Relaxed structures from a DFT study of these cases:
- an N dangling bond (backed by two Si) with added F near the interface of Si3N4 on the polar faces of GaN
- an N dangling bond (backed by two Si) near the interface of Si3N4 on the polar faces of GaN

They can include metastable forms and reference structures, such as a clean host or a free molecule. Learned potentials proposed many of the starting structures, and made any amorphous part.

A periodic cell (Ga75H20N146Si50, charge +1), relaxed in HSE06:
291
Lattice="11.4786 0 0 -0.4415 11.4701 0 -0.2932 -0.2245 23.9293" pbc="T T T"
H 7.247 10.333 0.021
N 10.149 1.238 0.466
N 0.025 6.627 0.532
N 9.181 4.398 0.682
N 3.838 2.713 0.835
N 0.76 3.562 0.831
N 6.129 4.978 0.758
N 2.162 8.857 0.835
N 10.534 9.638 0.788
N 4.301 11.085 0.776
N 1.681 0.433 0.871
N 6.995 1.967 0.878
N 3.051 5.775 0.884
N 8.304 7.351 0.929
N 5.261 8.077 0.895
N 7.414 10.401 1.011
Ga 8.764 2.501 1.26
Ga 9.227 10.975 1.325
Ga 0.395 1.686 1.374
Ga 5.673 3.189 1.424
Ga 10.95 4.873 1.415
Ga 4.753 6.263 1.42
Ga 1.772 7.031 1.369
Ga 10.13 7.84 1.353
Ga 0.835 10.177 1.401
Ga 6.522 0.25 1.462
Ga 3.377 0.902 1.462
Ga 2.574 4.077 1.468
Ga 7.845 5.557 1.46
Ga 3.912 9.332 1.498
Ga 6.998 8.611 1.56
N 0.352 1.742 3.342
N 8.793 2.505 3.272
N 10.964 4.831 3.334
N 1.688 7.088 3.349
N 10.105 7.846 3.311
N 9.217 10.936 3.302
N 6.529 0.195 3.406
N 3.473 0.947 3.405
N 5.649 3.261 3.374
N 2.567 4.001 3.406
N 7.872 5.548 3.378
N 4.811 6.314 3.384
N 3.906 9.363 3.413
N 0.812 10.123 3.367
N 7 8.611 3.462
Ga 1.679 0.451 3.995
Ga 10.088 1.233 3.999
Ga 7.01 1.996 3.965
Ga 3.895 2.733 4.036
Ga 0.799 3.511 4.004
Ga 9.209 4.269 3.986
Ga 6.102 5.032 4.027
Ga 3.021 5.805 3.986
Ga -0.056 6.6 4.019
Ga 8.349 7.334 4.019
Ga 2.119 8.859 4.027
Ga 10.526 9.645 3.983
Ga 7.455 10.423 4.014
Ga 5.228 8.082 4.061
Ga 4.339 11.154 4.064
N 7.005 1.986 5.932
N 9.213 4.274 5.934
N 3.02 5.804 5.947
N 10.526 9.646 5.939
N 1.686 0.456 5.962
N 10.09 1.222 5.958
N 3.899 2.741 5.981
N 0.807 3.51 5.955
N 6.113 5.031 5.964
N -0.068 6.581 5.962
N 8.341 7.342 5.957
N 5.225 8.093 5.992
N 2.128 8.873 5.971
N 7.452 10.412 5.961
N 4.341 11.157 6.002
Ga 6.558 0.207 6.603
Ga 3.444 0.963 6.626
Ga 0.378 1.731 6.626
Ga 8.761 2.492 6.589
Ga 5.671 3.242 6.596
Ga 2.575 4.023 6.603
Ga 10.977 4.788 6.594
Ga 7.883 5.552 6.567
Ga 4.781 6.298 6.603
Ga 1.71 7.083 6.596
Ga 10.101 7.875 6.604
Ga 7.002 8.622 6.58
Ga 3.893 9.368 6.616
Ga 0.807 10.149 6.623
Ga 9.214 10.909 6.614
N 8.758 2.496 8.539
N 5.666 3.235 8.545
N 10.991 4.789 8.545
N 7.879 5.564 8.503
N 4.787 6.287 8.549
N 1.716 7.086 8.537
N 6.996 8.625 8.523
N 6.547 0.193 8.562
N 3.446 0.965 8.58
N 0.388 1.727 8.597
N 2.577 4.018 8.56
N 10.108 7.902 8.552
N 3.892 9.354 8.554
N 0.816 10.147 8.593
N 9.214 10.908 8.573
Ga 9.204 4.299 9.13
Ga -0.055 6.599 9.14
Ga 8.334 7.353 9.123
Ga 5.234 8.08 9.143
Ga 10.086 1.227 9.195
Ga 6.993 1.977 9.188
Ga 3.897 2.749 9.216
Ga 0.833 3.513 9.24
Ga 6.128 5.016 9.158
Ga 3.013 5.799 9.2
Ga 2.133 8.857 9.221
Ga 7.443 10.395 9.189
Ga 4.319 11.139 9.177
Ga 1.706 0.441 9.283
Ga 10.545 9.677 9.283
N 8.344 7.374 11.039
N 10.065 1.242 11.135
N 9.199 4.337 11.055
N 6.143 4.982 11.11
N 3.006 5.801 11.149
N -0.06 6.633 11.061
N 5.247 8.043 11.081
N 4.281 11.088 11.115
N 6.994 1.959 11.157
N 3.897 2.755 11.174
N 0.83 3.528 11.238
N 2.145 8.83 11.18
N 7.431 10.391 11.159
N 1.719 0.426 11.265
N 10.554 9.739 11.317
Ga 6.478 0.154 11.714
Ga 8.774 2.561 11.698
Ga 10.961 4.865 11.651
Ga 7.873 5.62 11.715
Ga 4.8 6.247 11.705
Ga 10.09 7.894 11.732
Ga 7 8.584 11.706
Ga 3.931 9.277 11.744
Ga 0.353 1.712 11.847
Ga 5.669 3.215 11.769
Ga 1.674 7.05 11.814
Ga 3.493 0.959 11.859
Ga 2.606 4.05 11.916
Ga 9.129 10.999 11.858
Ga 0.928 10.102 12
H 3.768 1.118 13.447
H 0.212 1.525 13.392
N 6.111 0.002 13.55
N 8.944 2.947 13.552
N 10.796 5.194 13.588
N 8.084 5.768 13.633
N 5.016 6.089 13.605
N 9.994 7.81 13.632
N 6.983 8.272 13.599
N 1.4 7.121 13.742
N 4.057 8.667 13.745
N 2.956 4.272 13.806
N 9.027 -0.003 13.94
N 5.58 3.125 13.873
H -0.016 4.531 14.006
N 1.566 9.805 13.961
H 6.551 3.375 14.088
Si 9.155 4.567 14.078
Si 8.4 7.407 14.149
H 4.264 9.603 14.123
Si 5.495 7.6 14.193
Si -0.222 6.829 14.262
Si 4.565 4.637 14.361
H 0.459 2.658 14.461
Si 2.383 8.331 14.477
H 9.324 10.971 14.485
Si 5.61 1.331 14.571
Si 6.964 11.176 14.62
Si 8.841 1.712 14.712
N 0.559 3.396 15.161
N 7.26 1.369 15.287
Si 2.175 3.913 15.277
Si 0.898 10.588 15.253
N 1.526 0.795 15.507
N 9.209 4.322 15.746
N 10.676 10.641 15.679
N 3.364 2.741 15.848
N 4.662 0.467 15.901
N 10.106 1.834 15.909
N 5.694 7.641 15.906
N 8.469 7.849 15.86
N 6.591 10.17 15.927
N -0.388 6.782 16.015
N 4.71 4.825 16.093
Si 10.617 3.457 16.17
N 2.808 8.034 16.174
Si -0.096 0.8 16.277
Si 3.023 1.173 16.273
H 9.052 5.113 16.352
N 1.955 5.253 16.413
Si 7.038 8.582 16.433
Si 9.808 7.578 16.896
Si 4.381 7.924 16.901
N 1.289 10.02 16.895
Si 5.275 10.864 16.908
Si 4.536 3.335 16.978
H 6.415 2.04 17.062
Si 3.453 5.391 17.206
Si 0.491 5.749 17.155
Si -0.36 10.195 17.297
N 4.243 9.578 17.518
N 11.072 4.214 17.612
Si 2.511 9.158 17.596
N 5.68 2.332 17.713
H 6.817 6.037 17.82
N 2.595 1.351 17.92
N 10.308 8.909 17.941
N -0.135 0.311 18.001
N 9.407 6.435 18.099
N 4.07 6.696 18.105
N 6.84 0.111 18.173
N 3.509 3.999 18.205
N 7.083 8.764 18.151
H 2.032 0.618 18.322
H 8.758 2.141 18.641
N 0.604 6.748 18.59
Si 7.932 5.977 18.778
Si 2.687 2.721 18.934
Si 7.367 10.358 18.875
Si 10.069 3.888 19.046
Si 5.9 1.265 19.149
N 9.656 2.208 19.108
N 8.363 4.422 19.337
N 2.116 8.842 19.335
Si 10.376 0.692 19.415
Si 10.573 6.513 19.383
N 8.981 10.676 19.48
Si 10.107 9.301 19.632
Si 6.508 8.122 19.71
Si 4.28 6.271 19.822
Si 1.607 7.26 19.933
N 4.991 -0.087 19.963
N 1.326 3.029 19.969
N 3.841 2.273 20.104
N 10.942 4.974 20.073
N 5.432 4.897 20.176
N 7.494 6.842 20.234
N 6.405 2.478 20.343
N 2.569 5.859 20.271
N 9.879 7.78 20.33
N 4.903 7.92 20.271
N 6.652 9.745 20.32
Si 7.121 4.042 20.436
N 2.153 0.309 20.501
Si 1.137 4.652 20.612
N -0.028 9.886 20.588
Si 1.719 10.056 20.571
Si 3.784 0.721 20.799
Si 4.901 3.358 20.753
Si 4.787 9.725 20.794
Si 1.145 1.597 21.045
N 11.008 0.946 21.116
H -0.388 10.703 21.101
N 0.683 7.35 21.538
Si 8.678 7.314 21.461
H 0.147 8.215 21.5
N 3.146 9.876 21.672
Si 7.267 10.085 21.924
N 8.57 0.08 22.137
N 7.364 4.291 22.171
N 0.773 4.815 22.32
N 8.12 8.658 22.339
N 4.52 3.621 22.409
N 9.543 5.997 22.351
N 5.534 10.134 22.399
N 4.084 0.93 22.475
Si 9.8 1.212 22.512
N 1.681 2.29 22.537
N 10.121 3.005 22.525
H 5.491 6.109 22.557
Si -0.171 6.219 22.643
Si 8.971 4.365 22.838
Si 5.787 4.712 22.937
Si 3.427 2.399 23.045
Si 0.374 3.334 23.038
Si 4.047 10.821 22.959
H 1.923 8.635 23.744
H 10.193 9.413 23.698
H 7.958 7.285 23.85
H 5.006 7.898 23.807

A periodic cell (FGa75H20N146Si50), relaxed in r2SCAN:
292
Lattice="11.4786 0 0 -0.4415 11.4701 0 -0.2932 -0.2245 23.9293" pbc="T T T"
H 7.188 10.378 0.014
N 10.137 1.238 0.434
N 0.029 6.632 0.539
N 9.178 4.406 0.683
N 1.675 0.439 0.839
N 3.826 2.724 0.844
N 0.755 3.569 0.834
N 6.122 4.998 0.767
N 2.159 8.865 0.832
N 10.529 9.643 0.782
N 4.3 11.096 0.782
N 3.051 5.784 0.868
N 8.298 7.363 0.924
N 5.257 8.093 0.891
N 6.951 2.014 0.993
N 7.402 10.433 1
Ga 8.723 2.513 1.267
Ga 10.129 7.845 1.345
Ga 9.221 10.981 1.315
Ga 0.391 1.684 1.36
Ga 10.944 4.879 1.417
Ga 4.745 6.279 1.415
Ga 1.777 7.037 1.367
Ga 0.833 10.19 1.388
Ga 6.508 0.288 1.485
Ga 3.364 0.909 1.456
Ga 5.646 3.221 1.463
Ga 2.571 4.094 1.468
Ga 7.839 5.568 1.46
Ga 6.995 8.634 1.545
Ga 3.908 9.347 1.496
N 0.348 1.748 3.336
N 8.802 2.517 3.29
N 10.96 4.842 3.337
N 10.101 7.855 3.307
N 9.212 10.946 3.295
N 6.52 0.195 3.431
N 3.466 0.958 3.407
N 5.624 3.291 3.414
N 2.557 4.013 3.41
N 7.868 5.558 3.381
N 4.807 6.333 3.386
N 1.686 7.098 3.352
N 3.899 9.374 3.414
N 0.808 10.131 3.361
N 6.998 8.624 3.453
Ga 7.002 2.012 3.943
Ga 1.674 0.458 3.989
Ga 10.085 1.244 3.999
Ga 3.881 2.744 4.047
Ga 0.792 3.517 3.999
Ga 9.206 4.279 3.99
Ga 6.093 5.053 4.037
Ga 3.018 5.816 3.985
Ga -0.058 6.61 4.015
Ga 8.345 7.345 4.012
Ga 2.114 8.869 4.023
Ga 10.523 9.655 3.974
Ga 7.45 10.434 4.014
Ga 5.224 8.098 4.056
Ga 4.33 11.165 4.068
N 7.001 1.996 5.928
N 9.21 4.285 5.939
N 3.017 5.812 5.949
N 10.524 9.654 5.934
N 1.681 0.464 5.962
N 10.089 1.228 5.961
N 3.89 2.749 5.992
N 0.802 3.516 5.955
N 6.111 5.047 5.975
N -0.071 6.589 5.962
N 8.339 7.353 5.954
N 5.223 8.105 5.991
N 2.125 8.882 5.971
N 7.451 10.42 5.964
N 4.333 11.167 6.009
Ga 6.555 0.219 6.596
Ga 3.437 0.971 6.63
Ga 0.375 1.738 6.627
Ga 8.756 2.499 6.584
Ga 5.669 3.251 6.591
Ga 2.569 4.032 6.606
Ga 10.975 4.795 6.594
Ga 7.882 5.563 6.569
Ga 4.778 6.31 6.604
Ga 1.707 7.092 6.594
Ga 10.098 7.884 6.6
Ga 7 8.631 6.579
Ga 3.889 9.377 6.615
Ga 0.803 10.157 6.622
Ga 9.213 10.917 6.613
N 8.757 2.501 8.538
N 5.665 3.242 8.544
N 10.991 4.795 8.545
N 7.88 5.571 8.504
N 4.785 6.294 8.55
N 1.715 7.094 8.536
N 6.995 8.63 8.522
N 6.546 0.199 8.56
N 3.442 0.971 8.584
N 0.388 1.732 8.6
N 2.574 4.024 8.563
N 10.108 7.909 8.55
N 3.89 9.36 8.554
N 0.815 10.154 8.594
N 9.214 10.913 8.572
Ga 9.204 4.304 9.129
Ga -0.055 6.605 9.139
Ga 8.334 7.359 9.123
Ga 5.233 8.087 9.143
Ga 10.084 1.232 9.196
Ga 6.991 1.983 9.187
Ga 3.896 2.756 9.217
Ga 0.831 3.518 9.245
Ga 6.127 5.022 9.156
Ga 3.011 5.806 9.201
Ga 2.132 8.864 9.224
Ga 7.442 10.401 9.186
Ga 4.317 11.145 9.176
Ga 1.705 0.447 9.289
Ga 10.545 9.684 9.285
N 8.348 7.378 11.037
N 10.065 1.244 11.136
N 9.2 4.341 11.053
N 6.143 4.987 11.107
N 3.006 5.803 11.146
N -0.057 6.636 11.058
N 5.248 8.049 11.079
N 4.278 11.095 11.113
N 6.995 1.961 11.156
N 3.898 2.759 11.173
N 0.829 3.528 11.242
N 2.148 8.834 11.181
N 7.432 10.395 11.155
N 1.721 0.43 11.274
N 10.557 9.744 11.319
Ga 6.479 0.155 11.712
Ga 8.775 2.564 11.697
Ga 10.962 4.869 11.652
Ga 7.873 5.623 11.715
Ga 4.799 6.252 11.704
Ga 10.095 7.899 11.732
Ga 7.001 8.588 11.703
Ga 5.671 3.219 11.774
Ga 1.678 7.052 11.815
Ga 3.934 9.284 11.752
Ga 3.495 0.967 11.863
Ga 0.351 1.713 11.856
Ga 2.605 4.053 11.924
Ga 9.129 11.001 11.867
Ga 0.931 10.104 12.012
H 3.793 1.123 13.448
H 0.204 1.518 13.393
N 6.107 -0.022 13.542
N 8.95 2.945 13.55
N 10.799 5.195 13.585
N 8.087 5.77 13.632
N 5.016 6.095 13.599
N 10.004 7.815 13.629
N 6.99 8.276 13.592
N 1.409 7.119 13.738
N 4.065 8.674 13.743
N 2.958 4.264 13.797
N 9.031 -0.016 13.93
N 5.585 3.127 13.859
H -0.008 4.53 14.001
N 1.574 9.806 13.959
H 6.557 3.372 14.084
Si 9.155 4.566 14.081
Si 8.408 7.412 14.146
H 4.27 9.611 14.126
Si 5.501 7.602 14.192
Si -0.211 6.83 14.262
H 0.451 2.649 14.446
Si 4.565 4.639 14.351
Si 2.391 8.327 14.48
H 9.328 10.955 14.477
Si 5.591 1.312 14.562
Si 6.963 11.161 14.613
Si 8.837 1.704 14.708
N 0.557 3.388 15.148
N 7.255 1.36 15.27
Si 2.182 3.89 15.264
Si 0.9 10.585 15.252
N 1.524 0.793 15.505
N 9.211 4.319 15.748
N 10.675 10.629 15.678
N 3.374 2.72 15.844
N 4.658 0.436 15.899
N 10.1 1.823 15.907
N 5.701 7.634 15.903
N 8.478 7.847 15.853
N 6.596 10.159 15.923
N -0.377 6.778 16.012
N 4.72 4.815 16.082
Si 10.62 3.447 16.17
N 2.811 8.03 16.169
Si -0.1 0.79 16.279
Si 3.026 1.159 16.277
H 9.056 5.109 16.36
N 1.963 5.239 16.395
Si 7.046 8.574 16.435
Si 9.815 7.572 16.894
Si 4.383 7.911 16.899
N 1.297 10.015 16.896
Si 5.279 10.848 16.915
H 6.428 2.033 17.049
Si 4.549 3.321 16.974
Si 0.511 5.738 17.149
Si 3.459 5.375 17.198
Si -0.356 10.183 17.298
N 4.258 9.56 17.532
N 11.084 4.193 17.61
Si 2.52 9.153 17.601
N 5.704 2.334 17.708
H 6.826 6.017 17.816
N 2.603 1.333 17.927
N 10.312 8.9 17.941
N -0.138 0.3 18.003
N 9.41 6.418 18.082
N 4.073 6.679 18.097
N 7.097 8.747 18.147
N 6.869 0.099 18.173
N 3.51 3.983 18.193
H 2.06 0.592 18.341
N 0.616 6.735 18.585
H 8.742 2.123 18.686
Si 7.939 5.965 18.778
Si 2.685 2.714 18.933
Si 7.384 10.338 18.881
Si 10.075 3.867 19.05
Si 5.931 1.259 19.147
N 9.656 2.187 19.127
N 8.369 4.406 19.332
N 2.12 8.835 19.337
Si 10.376 0.667 19.42
Si 10.578 6.493 19.367
N 8.992 10.65 19.515
Si 10.124 9.275 19.645
Si 6.506 8.094 19.703
Si 4.283 6.255 19.822
Si 1.614 7.253 19.94
N 4.995 -0.082 19.956
N 1.311 3.014 19.96
N 3.821 2.284 20.123
N 10.942 4.961 20.072
N 5.433 4.888 20.164
N 7.505 6.831 20.23
N 6.409 2.469 20.348
N 2.573 5.843 20.269
N 9.907 7.749 20.317
N 4.9 7.901 20.268
N 6.646 9.717 20.311
Si 7.124 4.028 20.434
N 2.161 0.303 20.509
Si 1.137 4.639 20.61
N -0.014 9.871 20.599
Si 1.733 10.049 20.585
Si 3.794 0.726 20.799
Si 4.908 3.352 20.753
Si 4.787 9.715 20.799
N 11.02 0.924 21.131
Si 1.156 1.588 21.051
H -0.372 10.687 21.113
Si 8.701 7.322 21.459
H 0.176 8.221 21.521
N 0.714 7.355 21.561
N 3.154 9.863 21.68
Si 7.251 10.001 21.913
N 8.474 0.198 22.026
N 7.366 4.3 22.172
N 0.788 4.821 22.32
N 8.197 8.676 22.328
N 4.528 3.625 22.413
N 9.558 5.998 22.354
N 5.543 10.114 22.408
N 4.089 0.929 22.477
Si 9.856 1.257 22.494
N 1.688 2.294 22.537
N 10.134 3.024 22.512
H 5.494 6.113 22.557
Si -0.154 6.226 22.647
F 7.472 1.038 22.72
Si 8.97 4.379 22.837
Si 5.789 4.718 22.945
Si 0.395 3.347 23.041
Si 4.067 10.821 22.963
Si 3.441 2.399 23.051
H 1.925 8.639 23.74
H 10.173 9.404 23.69
H 7.954 7.294 23.841
H 4.997 7.92 23.8

A periodic cell (FGa75H20N146Si50, charge +1, net moment 1 μB), relaxed in r2SCAN:
292
Lattice="11.4786 0 0 -0.4415 11.4701 0 -0.2932 -0.2245 23.9293" pbc="T T T"
H 7.215 10.334 0.007
N 10.145 1.241 0.436
N 0.033 6.634 0.538
N 9.186 4.405 0.68
N 1.683 0.434 0.825
N 3.829 2.719 0.835
N 0.759 3.57 0.832
N 6.13 4.992 0.755
N 2.162 8.863 0.821
N 10.534 9.643 0.774
N 4.304 11.094 0.778
N 3.056 5.782 0.856
N 8.305 7.357 0.917
N 5.263 8.091 0.882
N 7.413 10.419 0.994
N 6.987 1.996 1.072
Ga 8.838 2.533 1.276
Ga 10.135 7.845 1.344
Ga 9.234 10.973 1.319
Ga 0.413 1.684 1.36
Ga 10.96 4.894 1.416
Ga 4.745 6.283 1.409
Ga 1.782 7.036 1.363
Ga 0.837 10.185 1.383
Ga 6.488 0.194 1.5
Ga 3.363 0.904 1.455
Ga 5.598 3.263 1.455
Ga 2.568 4.099 1.465
Ga 7.847 5.568 1.458
Ga 7.001 8.614 1.546
Ga 3.905 9.334 1.492
N 0.35 1.745 3.33
N 8.791 2.509 3.266
N 10.964 4.837 3.333
N 1.691 7.093 3.344
N 10.105 7.851 3.303
N 9.215 10.942 3.291
N 6.527 0.2 3.42
N 3.469 0.952 3.4
N 5.647 3.269 3.384
N 2.567 4.007 3.403
N 7.872 5.554 3.374
N 4.813 6.323 3.376
N 7 8.62 3.449
N 3.906 9.369 3.406
N 0.812 10.128 3.353
Ga 1.675 0.452 3.994
Ga 10.094 1.233 3.999
Ga 7.008 2.002 3.987
Ga 3.882 2.735 4.044
Ga 0.799 3.515 4.002
Ga 9.211 4.283 3.989
Ga 6.102 5.051 4.033
Ga 3.021 5.813 3.987
Ga -0.053 6.608 4.017
Ga 8.351 7.343 4.015
Ga 2.116 8.864 4.023
Ga 10.531 9.648 3.977
Ga 7.461 10.422 4.02
Ga 5.228 8.09 4.058
Ga 4.325 11.157 4.072
N 7.005 1.991 5.935
N 9.213 4.277 5.93
N 3.02 5.808 5.945
N 10.526 9.651 5.931
N 1.685 0.46 5.958
N 10.09 1.227 5.952
N 3.899 2.745 5.981
N 0.807 3.513 5.95
N 6.113 5.036 5.963
N -0.068 6.585 5.958
N 8.341 7.348 5.951
N 5.225 8.099 5.986
N 2.127 8.879 5.966
N 7.452 10.417 5.959
N 4.339 11.163 6.003
Ga 6.557 0.209 6.609
Ga 3.441 0.968 6.632
Ga 0.379 1.735 6.63
Ga 8.764 2.496 6.595
Ga 5.669 3.249 6.603
Ga 2.573 4.029 6.607
Ga 10.979 4.792 6.595
Ga 7.884 5.558 6.569
Ga 4.78 6.305 6.606
Ga 1.71 7.089 6.597
Ga 10.102 7.881 6.604
Ga 7.002 8.625 6.583
Ga 3.891 9.371 6.618
Ga 0.806 10.153 6.626
Ga 9.216 10.913 6.616
N 8.759 2.498 8.539
N 5.666 3.239 8.545
N 10.992 4.792 8.541
N 7.88 5.567 8.499
N 4.788 6.29 8.546
N 1.717 7.09 8.534
N 10.109 7.907 8.548
N 6.997 8.628 8.519
N 6.547 0.196 8.562
N 3.444 0.969 8.579
N 0.388 1.729 8.596
N 2.576 4.02 8.559
N 3.892 9.358 8.551
N 0.817 10.151 8.591
N 9.215 10.911 8.569
Ga 9.206 4.303 9.133
Ga -0.054 6.602 9.141
Ga 8.336 7.356 9.125
Ga 5.234 8.084 9.145
Ga 10.087 1.229 9.201
Ga 6.993 1.98 9.194
Ga 3.896 2.753 9.223
Ga 0.833 3.516 9.247
Ga 6.129 5.02 9.162
Ga 3.013 5.802 9.203
Ga 2.133 8.86 9.227
Ga 7.444 10.398 9.192
Ga 4.317 11.142 9.181
Ga 1.706 0.444 9.29
Ga 10.546 9.681 9.288
N 8.347 7.376 11.036
N 10.065 1.242 11.137
N 9.199 4.34 11.053
N 6.143 4.984 11.108
N 3.007 5.801 11.144
N -0.057 6.634 11.057
N 5.247 8.047 11.078
N 4.278 11.093 11.113
N 6.995 1.96 11.157
N 3.897 2.757 11.173
N 0.829 3.527 11.24
N 2.147 8.832 11.18
N 7.432 10.393 11.155
N 1.72 0.429 11.27
N 10.556 9.743 11.316
Ga 6.478 0.153 11.714
Ga 8.775 2.564 11.701
Ga 10.962 4.867 11.655
Ga 7.873 5.622 11.718
Ga 4.798 6.25 11.706
Ga 10.095 7.897 11.732
Ga 7.001 8.587 11.705
Ga 5.67 3.217 11.778
Ga 1.677 7.05 11.817
Ga 3.934 9.282 11.754
Ga 3.493 0.964 11.867
Ga 0.352 1.711 11.857
Ga 2.605 4.052 11.926
Ga 9.129 10.999 11.871
Ga 0.931 10.103 12.012
H 3.779 1.12 13.449
H 0.208 1.517 13.393
N 6.104 -0.019 13.544
N 8.948 2.946 13.552
N 10.797 5.196 13.586
N 8.085 5.771 13.632
N 5.015 6.095 13.6
N 10.002 7.816 13.629
N 6.987 8.278 13.593
N 1.407 7.119 13.739
N 4.063 8.675 13.743
N 2.956 4.266 13.799
N 9.029 -0.015 13.93
N 5.583 3.127 13.862
H -0.01 4.531 14.003
N 1.571 9.808 13.958
H 6.555 3.373 14.086
Si 9.153 4.568 14.082
Si 8.406 7.414 14.146
H 4.268 9.612 14.125
Si 5.5 7.602 14.192
Si -0.213 6.832 14.263
H 0.448 2.653 14.448
Si 4.562 4.64 14.353
Si 2.388 8.328 14.479
H 9.326 10.957 14.479
Si 5.594 1.315 14.566
Si 6.962 11.162 14.613
Si 8.835 1.706 14.71
N 0.555 3.389 15.152
N 7.254 1.36 15.274
Si 2.179 3.892 15.265
Si 0.897 10.588 15.251
N 1.522 0.796 15.508
N 9.208 4.322 15.749
N 10.672 10.633 15.678
N 3.371 2.724 15.849
N 4.656 0.44 15.9
N 10.096 1.827 15.911
N 5.698 7.635 15.904
N 8.475 7.85 15.854
N 6.593 10.161 15.924
N -0.379 6.783 16.014
N 4.718 4.817 16.085
Si 10.617 3.45 16.171
N 2.809 8.033 16.17
Si -0.102 0.795 16.276
Si 3.024 1.162 16.278
H 9.052 5.114 16.359
N 1.96 5.241 16.398
Si 7.043 8.575 16.433
Si 9.811 7.576 16.893
Si 4.38 7.914 16.898
N 1.292 10.019 16.897
Si 5.274 10.848 16.91
H 6.424 2.035 17.048
Si 4.547 3.325 16.975
Si 0.508 5.743 17.149
Si 3.457 5.377 17.198
Si -0.36 10.186 17.296
N 4.256 9.563 17.535
N 11.08 4.198 17.613
Si 2.517 9.157 17.598
N 5.703 2.338 17.71
H 6.816 6.026 17.825
N 2.603 1.335 17.931
N 10.304 8.908 17.944
N -0.143 0.303 18.004
N 9.404 6.425 18.085
N 4.07 6.683 18.099
N 7.096 8.75 18.148
N 6.868 0.101 18.171
N 3.511 3.987 18.2
H 2.051 0.595 18.339
H 8.755 2.127 18.648
N 0.611 6.739 18.588
Si 7.934 5.973 18.78
Si 2.677 2.719 18.931
Si 7.381 10.341 18.877
Si 10.072 3.874 19.048
Si 5.936 1.259 19.14
N 9.648 2.193 19.132
N 8.363 4.412 19.332
N 2.117 8.84 19.338
Si 10.37 0.672 19.412
Si 10.572 6.5 19.367
N 8.983 10.658 19.53
Si 10.12 9.282 19.646
Si 6.501 8.099 19.701
Si 4.277 6.261 19.819
Si 1.612 7.258 19.938
N 4.99 -0.075 19.956
N 1.297 3.017 19.958
N 3.798 2.298 20.142
N 10.933 4.968 20.077
N 5.432 4.895 20.176
N 7.501 6.839 20.237
N 2.568 5.847 20.27
N 9.904 7.757 20.321
N 4.896 7.907 20.27
N 6.638 9.726 20.309
N 6.4 2.469 20.35
Si 7.12 4.027 20.426
N 2.156 0.306 20.517
Si 1.131 4.646 20.603
N -0.02 9.877 20.602
Si 1.724 10.052 20.582
Si 4.902 3.356 20.749
Si 3.789 0.734 20.795
Si 4.778 9.716 20.789
Si 1.15 1.593 21.047
N 11.008 0.93 21.135
H -0.378 10.688 21.12
Si 8.696 7.338 21.458
H 0.173 8.229 21.522
N 0.713 7.364 21.564
N 3.147 9.862 21.68
Si 7.235 10.01 21.908
N 8.435 0.234 22.067
N 7.367 4.294 22.173
N 0.787 4.829 22.318
N 8.195 8.696 22.332
N 4.537 3.623 22.418
N 9.554 6.011 22.36
N 5.535 10.116 22.409
N 4.092 0.931 22.48
Si 9.857 1.276 22.483
N 1.686 2.298 22.537
N 10.134 3.035 22.516
H 5.501 6.132 22.56
Si -0.153 6.235 22.641
F 7.424 1.056 22.773
Si 8.974 4.392 22.826
Si 5.79 4.731 22.925
Si 4.055 10.814 22.949
Si 3.433 2.402 23.036
Si 0.399 3.357 23.038
H 1.927 8.633 23.728
H 10.175 9.401 23.681
H 7.961 7.29 23.834
H 5.003 7.921 23.791
